Computed values

[r²SCAN] Mn11Pd21 (space group P4/mmm), (1 1 1) surface plane (remark: on the MnPd3 side of (111), S next to Mn and Pd, H to Pd): dissociative chemisorption energy of H2S with fragments on neighbouring sites at the r²SCAN level = -1.54 eV
[r²SCAN] Ce2NiRu (space group P21/c), (1 0 0) surface plane (remark: on (100), S next to Ce, H to Ce and Ni): dissociative chemisorption energy of H2S with fragments on neighbouring sites at the r²SCAN level = -2.47 eV
[r²SCAN] Hf2Pd3Zn (space group P-3m1), (0001) surface plane (remark: on (0001), S next to Hf and Zn, H to Hf and Pd): dissociative chemisorption energy of H2S with fragments on neighbouring sites at the r²SCAN level = -1.57 eV
[r²SCAN] YPd8 (space group I4/mmm), (3 0 1) surface plane (remark: on (301), S next to Pd and Y, H to Pd): dissociative chemisorption energy of H2S with fragments on neighbouring sites at the r²SCAN level = -1.86 eV
[r²SCAN] Pt2Al3 (space group P-3m1), (01-11) surface plane (remark: on (01−11), S next to Al and Pt, H to Pt): dissociative chemisorption energy of H2S with fragments on neighbouring sites at the r²SCAN level = -1.08 eV
[r²SCAN] La2Pt6Al (space group P-3m1), (10-10) surface (remark: on (10−10), S next to La and Pt, H to Pt): dissociative chemisorption energy of H2S with fragments on neighbouring sites at the r²SCAN level = -2.68 eV
[r²SCAN] Pd6Au3Ga (space group P21/m), (3 1 -1) surface plane (remark: on (31−1), S next to Pd, H to Au and Pd): dissociative chemisorption energy of H2S with fragments on neighbouring sites at the r²SCAN level = -1.52 eV